Hg3SeTe2 [P-4m2] by HSE06 => theoretical Eg 0.0 eV
ordered Sn0.3Si0.7 [R3m] by MACE-MPA-0 (machine-learned potential) => ΔEf 0.1 eV/atom
MgBeSi2As4 [I-4] by PBEsol => ΔEf -0.2 eV/atom
HfZrTi2N4 [Pmmm] by PET-MAD-S 1.6 (machine-learned potential) (remark: without LO-TO splitting) => highest Γ-point phonon frequency 587 cm-1
Mn2FeSi [Pmmm] by PBEsol (remark: doubtful) => lattice parameter a 2.814 Å, b-axis lattice constant 3.855 Å, lattice constant c 3.917 Å, crystal density 7.574 g/cc, mean nearest-neighbour distance 2.386 Å
MgZnGeSe2S2 [C2] by GW (G₀W₀@HSE06) => theoretical Eg 3.4 eV
Sr2Sc2Si2PN5 [P1] by MACE-MPA-0+D3(BJ) (machine-learned potential) => atomic volume 15 Å³/atom
BaZnGa [Imm2] by HSE03+SOC => atomic volume 27 Å³/atom
MgLaNi2Sb2 [P-3m1] by HSE06 (remark: without LO-TO splitting) => highest Γ-point phonon frequency 250 cm-1
SrPtGe3 [I4mm], +2.4% [001] uniaxial strain by PET-MAD-S 1.6 (machine-learned potential) (remark: without LO-TO splitting) => highest Γ-point phonon frequency 210 cm-1
SrRhF6 [R-3], on the lattice of CaRhF6 by N12 => D(E) averaged from about 0.2 eV below to about 0.2 eV above EF 0.935 states/eV per atom, near-EF spin polarization -97.21 %, largest on-site spin moment 0.662 μB
MoTi3C2Si2 [Pmm2] by HISS => D(E) averaged from about 0.2 eV below to about 0.2 eV above EF 0.295 states/eV per atom
S [C222_1], -1.5% biaxial strain parallel to (001) by rev-vdW-DF2 => E_strain 1.522 meV atom⁻¹, mean biaxial stress (tension positive) -0.449 GPa
InGa5B2Sb8 [R3m], -1% uniaxial strain along [11-20] by r2SCAN => lattice parameter a 4.222 Å, lattice constant c 83.64 Å, crystal density 5.668 g/cc, mean nearest-neighbour distance 2.522 Å, shortest bond length from Ga to its first coordination sphere 2.603 Å, maximum distance from Ga to its first-shell neighbors 2.646 Å
In2GaAsSb2 [P-4m2], under 8 GPa by PBEsol (remark: doubtful: the gap is so narrow that the bands may be crossed or inverted) => theoretical minimum direct band gap 0.051 eV
AgCuTl2S4 [I-42m] by r2SCAN => atomic volume 24 Å³/atom
GaAlAs2 [Pmn21] by PET-OMat-S (machine-learned potential) => ΔEf -0.4 eV/atom
RuIr2 [P-3m1] by LDA => atomic volume 14 Å³/atom
GaSb, under 1 GPa by PET-OMAD-S (machine-learned potential) => atomic volume 28 Å³/atom
SrCu2Sn2 [C2/m], +2% [001] uniaxial strain by PBEsol => wavenumber of the lowest-lying optical phonon at the Brillouin zone centre (negative if imaginary) 93.54 cm-1
B2NP [R3m], +1.5% biaxial strain parallel to (0001) by SevenNet-l3i5 (machine-learned potential) (remark: without LO-TO splitting) => highest Γ-point phonon frequency 1056 cm-1
MgWO4 [I4_1/a] by PBEsol (remark: without LO-TO splitting) => highest Γ-point phonon frequency 884 cm-1 [lab value: MgWO4 (wolframite, P2/c): highest zone-centre phonon = 916.8 cm⁻¹ (298 K, highest Raman-active mode, Ag; infrared modes not listed, Raman spectroscopy)]
CuMg2AlTe4 [I-42m] by PBEsol => ΔEf -0.5 eV/atom
Zr3TiO8 [P-43m], -1.6% biaxial strain in the (001) plane by r2SCAN => wavenumber of the lowest-lying optical phonon at the Brillouin zone centre (negative if imaginary) 137.7 cm-1, mean electronic dielectric constant ε∞ 5.324, orientationally averaged refractive index in the long-wavelength limit 2.308, optical birefringence (extraordinary minus ordinary) -0.011